[DFT (PBE)] LaScAl2O6 [P-3m1]: formation energy = -3.1 eV/atom
[DFT (PBEsol)] Ga2NAs [P-4m2]: formation energy = -0.2 eV/atom
[MACE-MPA-0 (machine-learned potential)] PtMoSe2Te2, nanosheet: formation energy = -0.3 eV/atom
[DFT-LDA] BiTiSr2O6 [Fm-3m]: formation energy = -2.8 eV/atom
[DFT (PBE)] HfNb2CN2 [I4/mmm]: formation energy = -1.1 eV/atom
[DFT (PBEsol)] cubic double perovskite GaSr2SbO6: formation energy = -2.3 eV/atom
[DFT (PBEsol)] CuCo [P-6m2]: formation energy = 0.2 eV/atom
[PET-MAD-S 1.6 (machine-learned potential)] Pb2RbCsBr6 [P4/mmm]: formation energy = -1.6 eV/atom